First-principles data

CeCoSi (space group P4/nmm, No. 129), neutral Co antisite on the Si site (Co_Si), 24-atom cell, from the pure elements by PET-OMat-S (machine-learned potential) -> formation energy E_f 1.69 eV
tetragonal germanium phosphide (space group I4mm, No. 107), neutral H in an interstitial position (H_i), 32-atom cell, P-rich by PET-OMat-S (machine-learned potential) -> formation energy E_f 0.73 eV
BiGaO3 (space group P2_1/c, No. 14), neutral O vacancy defect (Vac_O) (next to 2 Ga), 40-atom cell, from the pure elements by PBEsol -> formation energy E_f 4.08 eV
Br4I2Rb2Te (space group I4/m, No. 87), neutral Te vacancy defect (Vac_Te), 36-atom cell, from the pure elements by PBEsol -> formation energy E_f 2.05 eV
Au3Ca4Sb (space group I4/mmm, No. 139), neutral Ca vacancy defect (Vac_Ca), 32-atom cell, from the pure elements by rev-vdW-DF2 (remark: doubtful: it includes the strain energy of another functional's geometry) -> formation energy E_f 2.24 eV
Ni9YZr2 (space group P4/mmm, No. 123), neutral Ni vacancy defect (Vac_Ni) (site 4 of 4), 48-atom cell, from the pure elements by MACE-MPA-0 (machine-learned potential) -> formation energy E_f 1.16 eV
Ga6AlN3P4 (space group R3m), neutral N vacancy (site 2 of 3), 56-atom cell, from the pure elements by PET-OMAD-S (machine-learned potential) -> formation energy E_f 2.38 eV
MgPt2Al (space group I4/mmm), neutral Pt vacancy, 32-atom cell, from the pure elements by r2SCAN -> formation energy E_f 2.12 eV